When tetrakis(dimethylamido)molybdenum adsorbed on β-Si3N4(0001) with 6.0 OH and 6.0 NH per nm² (1.50 nm² cell, gas at 10 Pa) is calculated with transition-state theory on HSE06-D3(BJ)//r2SCAN+rVV10 (remark: not checked against measurements; the slab has a lower form), the log10 of the fractional coverage of physisorbed or chemisorbed intact molecules in equilibrium with the gas at 250 °C, not counting reactions is -5.2. When (cyclopentadienyl)tris(dimethylamido)hafnium adsorbed on a full inhibitor layer of diethyl sulfide (bound by Et2S → C4H9S* + ½ H2; 2.7 per nm²) on clean Cu(111) surface (1.48 nm² slab cell, gas phase at 10 Pa) is calculated with transition-state theory on rev-vdW-DF2//r2SCAN+rVV10 (remark: not checked against measurements; with estimated vibrations), the log10 of the fractional coverage of physisorbed or chemisorbed intact molecules in equilibrium with the gas at 250 °C, not counting reactions is -9.8. When (cyclopentadienyl)tris(dimethylamido)hafnium adsorbed on a full inhibitor layer of 3-hexyne (bound by hexyne + H* → C6H11*; 2.5 per nm²), less one molecule per cell, on amorphous HfO2 surface with an OH density of 6.7 nm⁻² (1.19 nm² slab cell, gas phase at 10 Pa) is calculated with transition-state theory on r2SCAN+rVV10 (remark: not checked against measurements; one patch of a glass that a learned potential made; with estimated vibrations), the log10 of the fractional coverage of physisorbed or chemisorbed intact molecules in equilibrium with the gas at 250 °C, not counting reactions is -5.7. When methoxo(methyl)bis(methylcyclopentadienyl)hafnium adsorbed on amorphous Al2O3 surface with an OH density of 7.2 nm⁻² (2.22 nm² slab cell, gas phase at 10 Pa) is calculated with transition-state theory on HSE06-D3(BJ)//r2SCAN+rVV10 (remark: not checked against measurements; includes a rearrangement of the surface; one patch of a glass that a learned potential made; the slab has a lower form), the log10 of the fractional coverage of physisorbed or chemisorbed intact molecules in equilibrium with the gas at 250 °C, not counting reactions is -5.5. We ran transition-state theory on rev-vdW-DF2//r2SCAN+rVV10 on (1-ethyl-1,4-cyclohexadiene)(ethylbenzene)ruthenium adsorbed on a full inhibitor layer of acetylacetone (enol) (bound by Hacac → C5H7O2* + ½ H2; 2.5 per nm²) on bare Ru(0001) (1.57 nm² cell, gas at 10 Pa) (remark: not checked against measurements; with estimated vibrations) and found that its log10 of the fractional coverage of physisorbed or chemisorbed intact molecules in equilibrium with the gas at 250 °C, not counting reactions is -7.3. We ran transition-state theory on optB88-vdW//r2SCAN+rVV10 on MoO2Cl2 adsorbed on a full inhibitor layer of pinacolborane (bound by HBpin + H* → BC6H12O2* + H2; 2.8 per nm²) on amorphous SiO2 surface with an OH density of 4.1 nm⁻² (1.45 nm² slab cell, gas phase at 10 Pa) (remark: not checked against measurements; one patch of a glass that a learned potential made; the reference layer relaxed to a lower form; the slab has a lower form; with estimated vibrations) and found that its log10 of the fractional coverage of physisorbed or chemisorbed intact molecules in equilibrium with the gas at 400 °C, not counting reactions is -8.8. When SiH3(NSi2H6) adsorbed on a full inhibitor layer of aniline (bound by aniline → C6H6N* + ½ H2; 2.0 per nm²), less one molecule per cell, on clean W(110) surface (1.48 nm² slab cell, gas phase at 10 Pa) is calculated with transition-state theory on optB88-vdW//r2SCAN+rVV10 (remark: not checked against measurements; with estimated vibrations), the log10 of the fractional coverage of physisorbed or chemisorbed intact molecules in equilibrium with the gas at 250 °C, not counting reactions is 0.0. We ran transition-state theory on optB88-vdW//r2SCAN+rVV10 on tetraisopropoxohafnium adsorbed on AlN(0001) with θ(NH2) = 0.75 and θ(NH3) = 0.25 per top-layer Al atom (1.00 nm² slab cell, gas phase at 10 Pa) (remark: not checked against measurements; crowded by its periodic images; the polar slab has an unscreened field) and found that its log10 of the fractional coverage of physisorbed or chemisorbed intact molecules in equilibrium with the gas at 250 °C, not counting reactions is -2.0.